the gas-phase ion-pair formation e⁻ + GaF2I → GaF2⁺ + I⁻ + e⁻ was studied in B2GP-PLYP-D3(BJ)//ωB97X-D3(BJ) (remark: not checked against measurements), where its thermochemical threshold energy at 0 K equals 9.28 eV.
Within r2SCAN+rVV10//rev-vdW-DF2, HCO_ads → CH_ads + O_ads on silicon-terminated CoSi$_{2}$(111) (remark: the same calculation in rev-vdW-DF2 missed its lab check) is found to have an activation barrier from the adsorbed reactant of 1.09 eV.
Within LAK on r2SCAN geometries, an In atom (bonded to 5 O at 2.05 to 2.34 Å) in amorphous In-Ga-Zn oxide (In:Ga:Zn = 3:1:2) (defect-free, quenched sample 6) (remark: such values missed their lab check, which had only other elements; a learned potential made the glass) is found to have a quadrupole coupling C_Q of ¹¹⁵In of -213 MHz.
Within r2SCAN+rVV10, a surface O atom (bonded to 3 Al, and to Mo of the adsorbate; 0.1 Å below the adsorbate-free surface's top heavy atom) beside the adsorbed product of the step MoF6 → MoF5* + F* on Al$_{2}$O$_{3}$(0001) (α phase, clean surface) (surface concentration Γ = 0.73 nm⁻²) (remark: the product may have lower forms) is found to have a shortest bond length O-Al of 1.81 Å, a longest bond length O-Al of 2.01 Å and a bond length O-Mo (to the adsorbate) of 2.29 Å.
Within DFT (r2SCAN), Ni-for-Si substitution at the Si-terminated NiSi$_{2}$(111)/Ta-terminated TaN(0001) (WC-type) CSL interface (TaN strained -1% and -1% to fit a 7:12 surface-cell match at 10.9°, antisite density one per 0.88 nm²) (remark: not checked against measurements; an idealized interface, with no sites tried inside the TaN) is found to have a segregation energy from a substitutional site in bulk NiSi2 (negative if bound) (most stable site) of 0.30 eV.
The reaction Ge-H* + InMe3 → Ge-InMe2* + CH4 (ligand exchange on a hydrogen-ended surface) on Ge(100) (2×1) surface with two H per dimer, one on each dimer atom (lateral cell area of 1.28 nm²) was studied in transition-state theory on HSE06-D3(BJ)//r2SCAN+rVV10 (remark: not checked against measurements), where its log10 of the rate of crossing the barrier in s⁻¹ (from the gas at 1 Torr, per free site, 100 °C) equals -3.3, its log10 of the rate of crossing the barrier in s⁻¹ (from the gas at 1 Torr, per free site, 200 °C) equals -2.6, its log10 of the rate of crossing the barrier in s⁻¹ (from the gas at 1 Torr, per free site, 300 °C) equals -2.1, its log10 of the rate of crossing the barrier in s⁻¹ (from the gas at 1 Torr, per free site, 400 °C) equals -1.7, its log10 of the rate constant of crossing the barrier in s⁻¹ (from the adsorbed state, 100 °C) equals 0.7 and its log10 of the rate constant of crossing the barrier in s⁻¹ (from the adsorbed state, 200 °C) equals 3.2.
carbon-doped ZrO$_{2}$ in the polar Pca2_1 phase, C on 6.25% of cation sites (zero stress, one Zr$_{30}$C$_{2}$O$_{64}$ special quasirandom structure (SQS)) was studied in DFT (r2SCAN) (remark: not checked against measurements), where its Hill bulk modulus equals 189 GPa and its Hill shear modulus equals 91 GPa.
Within PBEsol at r2SCAN's lattice, a C dopant on a N site adjacent to a N vacancy (C$_{\mathrm{N}}$–V$_{\mathrm{N}}$) in beta-silicon nitride (P6$_{3}$/m) (charge +2, C1 but nearly Cs symmetry, local vibrational mode: the only one, mainly a stretch of Si-C) (remark: the structure may be metastable in r2SCAN) is found to have a harmonic wavenumber of 1180 cm-1.